{"formula": "Mg3In2F8", "sg": "C2/m", "xc": "r²SCAN", "bandgap (r2SCAN, SOC not included) [eV]": 2.95}
{"formula": "YGeSbO₅", "sg": "Pbca, #61", "xc": "r²SCAN", "bandgap (r2SCAN, SOC not included) [eV]": 3.74}
{"formula": "RbCeF₅", "sg": "C2/c, #15", "xc": "r²SCAN", "bandgap (r2SCAN, SOC not included) [eV]": 2.96}
{"formula": "Li2LaAlO4", "sg": "I-42m", "xc": "r²SCAN", "bandgap (r2SCAN, SOC not included) [eV]": 5.30}